AlAs (space group Pbam); r2SCAN; energy of formation: -0.58 eV per atom [experiment: AlAs (cubic, F-43m): formation enthalpy = -116.3 kJ/mol (298 K)]